Simulation summary

We ran DFT-r2SCAN on an O atom (bonded to 1 In, 1 Ga and 1 Zn; 2.95 Å from the defect) at an O vacancy holding one H (charge +1; as H on metal; the missing O was bonded to 1 In, 1 Ga and 2 Zn; nearest metals Ga at 1.9 Å, Zn at 2.3 Å, Zn at 2.4 Å, In at 2.5 Å and Zn at 3.2 Å) in amorphous-phase InGaZnO4 (remark: not checked against measurements; a learned potential made the glass; without the cell's charged background, about 0.2 eV higher per unit of positive charge; with the core hole its sign may differ) and found that its initial-state O 1s binding-energy shift (relative to its element's mean in the defect-free film) is 0.06 eV and its initial-state O 1s binding-energy shift (relative to the same atom without the defect) is 0.07 eV.